Calculated properties

We ran r2SCAN meta-GGA on Sc11Pt4Ga9 in Cmmm and found that its electrons per atom (filled shells, Ga 4p) is 2.5 and its band centre from the Fermi level (filled shells, Ga 4p) is -2.66 eV.
When Ba3Ni4In4 in #217 is calculated with r2SCAN meta-GGA, the unscreened plasma energy of free electrons is 2.87 eV, the lowest plasmon is 10.42 eV, the plasmonic quality −ε1/ε2 at 633 nm is 0.24, the sunlight absorbed by an opaque piece is 44 %, the daylight through a 10 nm film is 31 % and the mean interband ε2 from 800 to 2500 nm is 31.
When YZn9Al2 in I41/amd is calculated with r2SCAN meta-GGA, the mean Bader basin volume (Y) is 17.1 Å³, the mean Bader basin volume (Zn) is 16.6 Å³ and the mean Bader basin volume (Al) is 11.2 Å³.
When CsCl-type LuHg in #221 is calculated with r2SCAN meta-GGA (remark: metallic, and in good metals electrons carry most of the heat), the electronic thermal conductivity by Wiedemann Franz at 300 K is 36 W/(m K), the bulk over shear modulus is 2.42, the longitudinal sound speed is 3.10 km/s, the transverse sound speed is 1.60 km/s, the mean sound speed is 1.79 km/s, the Debye temperature is 186 K and the minimum lattice thermal conductivity is 0.43 W/(m K).
We ran r2SCAN meta-GGA on LaNiCu2Zn in Imm2 and found that its resistivity times mean free path along worst axis is 17.7 ×10⁻¹⁶ Ω m².
We ran r2SCAN meta-GGA on Y2Ni4PtGe3 in #115 and found that its permittivity at 633 nm (ε1) is -5.2 and its permittivity at 633 nm (ε2) is 17.
When CaPdCuAs2 in #119 is calculated with r2SCAN meta-GGA, the electrons per atom (filled shells, Pd 4d) is 9.4, the band centre from the Fermi level (filled shells, Pd 4d) is -3.54 eV, the electrons per atom (filled shells, Cu 3d) is 9.8, the band centre from the Fermi level (filled shells, Cu 3d) is -3.26 eV, the electrons per atom (filled shells, As 4s) is 1.7 and the band centre from the Fermi level (filled shells, As 4s) is -11.86 eV.
When K5(AsO4)F2 in #38 is calculated with r2SCAN meta-GGA, the mean Bader charge (K) is 0.86 e, the mean Bader charge (As) is 2.75 e, the mean Bader charge (O) is -1.33 e and the mean Bader charge (F) is -0.87 e.
We ran r2SCAN meta-GGA on Au5In4Sn in I4/m and found that its mean Bader charge (Au) is -0.78 e, its mean Bader charge (In) is 0.78 e and its mean Bader charge (Sn) is 0.78 e.
We ran r²SCAN+rVV10 on TlPuCl6 in R-3 and found that its site moments (Pu) is 3.20 μB and its site moments (Cl) is -0.06 μB.
We ran r2SCAN meta-GGA on SrIr2Sn2 in #139 and found that its absorption of a small sphere in water (400 to 700 nm) is 21 μm²/μm³ and its absorption of a small sphere in water (700 to 1350 nm) is 7.8 μm²/μm³.
We ran r²SCAN+rVV10 on beta-GeS2 and found that its elastic constant (C46) is -0.8 GPa.